Calculations on NaAg3S2 (Fd-3m) with GW (G₀W₀@HSE06) yield a calculated largest energy gap near the Fermi level of 2.027 eV and a calculated highest occupied to lowest unoccupied eigenvalue gap of 2.027 eV.
With r2SCAN meta-GGA, we obtain for Mg<sub>2</sub>Ba<sub>2</sub>Sb<sub>2</sub>O (P6<sub>3</sub>/mmc) a calculated largest energy gap near the Fermi level of 1.211 eV and a calculated highest occupied to lowest unoccupied eigenvalue gap of 1.211 eV.
Calculations on the InZrSc(10-10) surface (P6<sub>3</sub>/mmc) (13.0 Å thick film) with PET-OMat-S (machine-learned potential) yield an E<sub>surf</sub> of 1.3 J/m2.
Calculations on V<sub>2</sub>Ta<sub>3</sub>C<sub>5</sub> (C2/m) with PET-OMAD-S (machine-learned potential) (remark: without LO-TO splitting) yield an ω<sub>max</sub>(Γ) of 795 cm-1.